Computed values

Compound, Space group, Theory, Result
CdCu₄Yb, No. 216, r²SCAN, density 9.89 g/cm³; energy above the lowest-energy combination of other phases -29 meV per atom; cohesive energy E_c 3.32 eV per atom; density of states at the Fermi level 0.72 per eV per atom
YSr₂H₇, No. 44, r2SCAN+rVV10, density 3.48 g/cm³; energy above the lowest-energy combination of other phases 34 meV per atom; cohesive energy E_c 3.13 eV per atom